DFT results

compound & space group & system & functional & remark & net magnetic moment μ [μ_B/atom] \\
\hline
SrRh2O6 & P-31m & - & r2SCAN-L & - & 0.44 \\
MnAu4Ag & P4/mmm & (101) surface, 6.3 Å film & r²SCAN & not the ground state & 0.76 \\
Co5 Ru2 & R-3m, No. 166 & (10-11) slab, film thickness 11.0 Å & GGA-PBEsol & - & 1.15 \\
Ce1 Cl1 Te1 & P4/nmm, No. 129 & - & PBEsol+D3(BJ) & - & 0.33 \\
SrCo2Ga2 & - & (100) film, about 10 Å thick, with Cd for the outermost Ga & r²SCAN & doubtful & 0.31 \\
Ca5 Mn1 P4 & Cm, No. 8 & (010) slab, film thickness 4.0 Å & HSE & not the ground state & 0.50 \\
Co5 Mo1 & P-62m, No. 189 & (10-10) slab, film thickness 7.5 Å & DFT-LDA & - & 0.81 \\
half-Heusler HoPdBi & - & (110) slab, film thickness 4.7 Å & WC & doubtful: the run may have ended in a false, metastable or unconverged electronic or spin state & 1.34 \\
PtNiF2 & R-3m & - & HSE & - & 0.58 \\
Fe1 Ir1 Rh1 Sc1 & F-43m, No. 216 & - & BLYP & - & 1.08 \\
C1 Ga1 Mn1 Mo1 & P-3m1, No. 164 & (11-20) slab, film thickness 5.9 Å & HSE & - & 0.86 \\
Fe1 Mn1 Sn1 Ta1 & F-43m, No. 216 & (110) slab, film thickness 6.4 Å & r2SCAN+rVV10 & - & 1.26 \\
GdSi (gadolinium monosilicide) & - & (010)-oriented film, thickness ~8 Å, Zr replacing the outermost Gd atoms & HSE & - & 1.76 \\
O6 Ti2 U1 & C2/m, No. 12 & (110) slab, film thickness 3.4 Å & r²SCAN & - & 0.22 \\
Al1 Ca6 Fe1 O2 & Fm-3m, No. 225 & - & GGA-PBEsol & doubtful & 0.13 \\
Mn2 Ni1 O8 & P-3, No. 147 & atomically thin sheet, 3 ML & LDA+U & - & 0.18 \\